Crystal & Symmetry & Functional & Result \\
\hline
Bi4Au3Nd3 & I-43d & r2SCAN+rVV10 & effective mass of electrons 0.20 m0 \\
C10H10CuN4O6 & P21/c & r2SCAN+rVV10 & μ_Cu 0.67 μB \\
ReCs2I2Cl4 & I4/mmm & HSE06 & calculated bandgap 2.81 eV \\
GaSnBi2 & P4/mmm & r2SCAN+rVV10 & enthalpy of formation 0.22 eV per atom \\
Al4W2Sc & I4/mmm & r2SCAN & ε2^inter(0.5 eV) 51; ε2^inter(0.75 eV) 42; ε2^inter(1 eV) 27; ε2^inter(1.25 eV) 23; ε2^inter(1.5 eV) 20; ε2^inter(2 eV) 18 \\
Au7Ga3Sn & C2/m & r2SCAN & ε2^inter(0.5 eV) 96; ε2^inter(0.75 eV) 63; ε2^inter(1 eV) 47; ε2^inter(1.25 eV) 35; ε2^inter(1.5 eV) 32; ε2^inter(2 eV) 25 \\
V2Nb & Fd-3m & r2SCAN & volume per atom 15.1 Å3/atom \\
Bi4O5F2 & P-1 & HSE06 & calculated bandgap 3.50 eV \\
FeTaO4 & Pbcn & r2SCAN+U & DOS effective mass md* of the conduction band 5.8 m0; effective density of states in the conduction band at room temperature 3.5e+20 cm^-3; energy of the next same-spin conduction band above the lowest conduction band 0.02 eV; hole effective mass 1.7 m0; hole density-of-states effective mass 2.3 m0; NV (300 K) 8.8e+19 cm^-3 \\
Mg5Ca7Sr & Imm2 & r2SCAN & average QTAIM atomic volume of Sr 29.1 Å³; average QTAIM atomic volume of Ca 23.5 Å³; average QTAIM atomic volume of Mg 53.4 Å³ \\
La8As3NTe4 & R-3m & r2SCAN+rVV10 & reflectance at a wavelength of 450 nm 27 %; reflectance at a wavelength of 550 nm 28 %; reflectance at a wavelength of 633 nm 22 %; reflectance at a wavelength of 650 nm 21 % \\
Mn10NiN8 & C2/m & r2SCAN & DOS at the Fermi level 0.33 per eV per atom \\
ZnIrCa2C & P4/mmm & r2SCAN & bulk modulus K 81 GPa \\
MgTiZnIn & Pmmm & r2SCAN & net magnetization 0.00 Bohr magnetons per atom \\
Al9Fe4TbSi6 & P42/nmc & r2SCAN & enthalpy of formation -0.29 eV per atom \\
Al3Zn2Ag2 & C2/m & r2SCAN & reflectance at a wavelength of 450 nm 78 %; reflectance at a wavelength of 550 nm 77 %; reflectance at a wavelength of 633 nm 74 %; reflectance at a wavelength of 650 nm 74 % \\
In4Ag3Ba2Ge & P-4m2 & r2SCAN & magnitude of the Ge quadrupole coupling constant 37.8 MHz; highest nuclear quadrupole resonance frequency of germanium 6.30 MHz \\
Au2Cu2Pd & Cmc21 & r2SCAN & bare intraband plasma frequency ħω_p 6.21 eV; minimum Drude plasma frequency over polarization directions 5.94 eV; localised surface plasmon Q factor (−ε1/ε2) for 633 nm light 0.54; solar absorptance of an opaque sample 32 %; T_lum (film thickness 10 nm) 29 %; spectral extent of optical hyperbolicity 0.00 eV \\
Y3CeRb4Te8 & R-3m & r2SCAN+rVV10 & Te 5s orbital occupancy per atom 1.7; occupied Te 5s band center relative to the valence band maximum -10.63 eV; Te 5p orbital occupancy per atom 4.8; occupied Te 5p band center relative to the valence band maximum -2.25 eV \\
ReTlOCl4 & C2/m & r2SCAN+rVV10 & intralayer electron effective mass 0.54 m0; DOS effective mass md* of the conduction band 4.1 m0; effective density of states in the conduction band at room temperature 2.1e+20 cm^-3; energy of the next same-spin conduction band above the lowest conduction band 0.01 eV; hole effective mass 2.0 m0; mh* (∥ layers) 1.9 m0 \\
Td-NbIrTe4 & Pmn21 & HSE06 & calculated Eg^SOC 0.00 eV \\
InZn4Ag3La2 & P-4m2 & r2SCAN & DOS at the Fermi level 0.73 per eV per atom \\
ScNb2Rh9 & P4/mmm & r2SCAN & reflection dip wavelength λ_dip 500 nm; reflectance at the dip minimum 57 % \\
NH6FeP2O6 & P63mc & HSE06 & calculated bandgap 3.75 eV \\